Simulation summary

PBE gives a two-dimensional structure of Br3F3Sc2 (remark: doubtful) an ionization energy of 6.25 eV.
LDA gives the (100) surface of LaAlO3 in I4/mcm (10.8 Å film) an ionization energy of 6.49 eV.
PBE predicts that the (11-20) surface of Cd2SeTe in R3m (6.7 Å film) has an ionization energy of 5.37 eV.
rev-vdW-DF2 gives a sheet of orthorhombic SiP in Cmc21 (1 layer) an ionization energy of 6.00 eV.
PBE+D3(BJ) predicts that a two-dimensional structure of Bi3SbTe6 in Cm, No. 8 (1 layer) has an ionization energy of 5.19 eV.
PBEsol predicts that the (001) surface of rutile-type CaBr2 in P42/mnm (11.0 Å film) has an ionization energy of 6.00 eV.
r2SCAN gives the (100) surface plane of polar orthorhombic HfO2 in Pca2_1, No. 29 (5.2 Å film) an ionization energy of 7.72 eV.
PBE gives the (100) surface plane of O2Zr in Pca2_1, No. 29 (5.2 Å film) an ionization energy of 7.30 eV.